Computed values

formula  symmetry  case  theory  remark  result
Mg$_6$NiO$_8$  Fm$\bar{3}$m, cubic  neutral V$_{\mathrm{O}}$ (6-fold site), 60 atoms per supercell  TASK  -  total magnetic moment per cell 1.979 Bohr magnetons; largest local magnetic moment (spin contribution) 0.459 Bohr magnetons
Ba2AgO4  I4/mmm  (100) surface, 10.3 Å film  r²SCAN  -  surface energy γ 0.91 J/m^2
Mo3Ru2Ni  P-6m2  neutral Ru vacancy, 54-atom cell  r²SCAN  -  density of electronic states g(E) within roughly 0.4 eV on either side of the Fermi level 0.883 states/eV per atom
LiCaN  P4$_2$/mmc, tetragonal  neutral V$_{\mathrm{N}}$, 24 atoms per supercell  GGA-PBEsol  doubtful: the moment doesn't fit the electron count, so bands are partly filled on this k-mesh  calculated widest band gap in the vicinity of the Fermi level 0.731 eV; calculated energy gap between occupied and unoccupied states 0.000 eV
ZrOs$_3$B$_2$  P6/mmm, hexagonal  -  r²SCAN  -  calculated bandgap energy 0.00 eV
Ti$_2$Ru$_4$PtAl$_3$  R3m, rhombohedral  -  PET-OMat-S (machine-learned potential)  -  lowest Γ-point phonon frequency excluding acoustic modes (imaginary reported as negative) 109.5 cm^-1
RaCrS$_2$  -  slab cut parallel to the (001) plane, thickness ≈ 9 Å, indices referred to the ordered cell, Te substituted for the outermost S  LDA  -  total magnetic moment per atom 0.99 μ_B/atom
YSc2GaN  P4/mmm  neutral B interstitial, 30-atom cell  rMS-RPBEl  -  density of electronic states g(E) within roughly 0.4 eV on either side of the Fermi level 0.420 states/eV per atom